Calculated properties

Compound & Space group & System & Theory & Remark & Hafnium-177 hyperfine interaction tensor eigenvalue closest to zero [MHz] & ¹⁷⁷Hf A-tensor eigenvalue of intermediate magnitude [MHz] & ¹⁷⁷Hf principal hyperfine coupling constant (largest in magnitude) [MHz] \\
\hline
ordered Hf$_{0.5}$Zr$_{0.5}$O$_{2}$ & Pc & H$_{i}$–Ga$_{Hf}$ pair, polar orthorhombic phase, Hf and Zr in alternate (001) planes, charge +1, spin 1/2, about C1 symmetry, nucleus: Hf with 7 O at 2.02 to 2.23 Å, 2.02 Å from the atom with the most spin & HSE & a lower, rearranged state exists; the isotropic part lacks core polarization & -24.5 & -25.9 & -27.1 \\
monoclinic HfO$_{2}$ & P2$_{1}$/c & Ta$_{Hf}$–Al$_{Hf}$ pair, charge +1, spin 1/2, about C1 symmetry, nucleus: Hf with 7 O at 2.03 to 2.28 Å, 2.28 Å from the atom with the most spin & HSE & a lower, rearranged state exists; the isotropic part lacks core polarization & -13.5 & -14.2 & -16.1 \\